* GaKSe2 (I-42d): DFT-HSE06 formation energy -1.0 eV/atom
* AlLiAgSc (F-43m): DFT-HSE06 formation energy -0.4 eV/atom
* CrTi2N3 (I4/mmm): LAK formation energy -1.4 eV/atom
* CuPtCo4 (Pmm2): SevenNet-0 (machine-learned potential) formation energy 0.0 eV/atom
* CoAg (P4/mmm): DFT (LDA) (remark: doubtful: it includes the strain energy of another functional's geometry) formation energy 0.5 eV/atom
* CsPF4 (C2): DFT-PBEsol formation energy -2.5 eV/atom
* Ag2Mg2Sr3As4 (P-3m1): DFT-PBEsol formation energy -0.9 eV/atom
* CoCu4Ru3 (Amm2): DFT-r2SCAN formation energy 0.3 eV/atom
* AlKTe2 (I4/mcm): r²SCAN+D3(BJ) (remark: doubtful: it includes the strain energy of another functional's geometry) formation energy -1.0 eV/atom
* V2TaSi6 (C222): MACE-MPA-0 (machine-learned potential) formation energy -0.5 eV/atom
* Zn4N (Pm-3m): DFT-r2SCAN formation energy 0.4 eV/atom
* MoCr4N3 (P63/mmc): PET-OMat-S (machine-learned potential) (remark: not the ground state) formation energy -0.3 eV/atom
* Au2MgBaAs2 (P-3m1): DFT (LDA) (remark: doubtful: it includes the strain energy of another functional's geometry) formation energy -0.7 eV/atom
* ordered Zr0.75Ti0.25Se2 (Cmmm): SOGGA formation energy -1.1 eV/atom
* MoVPtTe6 (Cm): r²SCAN+rVV10 formation energy -0.4 eV/atom
* LaSeCl (Pmmn): rev-vdW-DF2 formation energy -2.3 eV/atom
* Fe3MnY2Ge4 (C222): DFT-r2SCAN (remark: doubtful: it includes the strain energy of another functional's geometry) formation energy -0.4 eV/atom
* BaAg2 (Cmmm): DFT-r2SCAN (remark: doubtful: it includes the strain energy of another functional's geometry) formation energy -0.3 eV/atom
* La2CoAg (R3m): PET-OMat-S (machine-learned potential) formation energy -0.1 eV/atom
* Pd2Co3Ru2 (C2/m): MACE-MPA-0 (machine-learned potential) formation energy 0.2 eV/atom
* FeRhCu2 (P4/mmm): TPSS (remark: doubtful: it includes the strain energy of another functional's geometry) formation energy 0.0 eV/atom
* SnCuLa3Se7 (P63): MACE-MPA-0 (machine-learned potential) formation energy -1.4 eV/atom
* Al3Cu2Ru (P-3m1): r²SCAN+rVV10 formation energy -0.4 eV/atom
* NiCoRh2Cr2 (Pm): PET-OMat-S (machine-learned potential) formation energy 0.0 eV/atom
* Zr2Au4Ga3 (C2/m): PET-MAD-S 1.6 (machine-learned potential) formation energy -0.4 eV/atom
* ZnCaSSe (R3m): DFT (LDA) formation energy -1.3 eV/atom
* Pb8Si7C (R3m): DFT-PBEsol formation energy 0.6 eV/atom
* Pt2NiFe (P-1): DFT-r2SCAN formation energy -0.2 eV/atom
* HfAu2BaSe4 (I222): DFT-HSE06 formation energy -1.1 eV/atom
* AuPd5P (P4/mmm): DFT-PBEsol formation energy -0.3 eV/atom
* Zr4TiTaN6 (Amm2): TM (remark: doubtful: it includes the strain energy of another functional's geometry) formation energy -1.7 eV/atom
* Sn6CoMn5 (Immm): DFT-PBEsol formation energy -0.1 eV/atom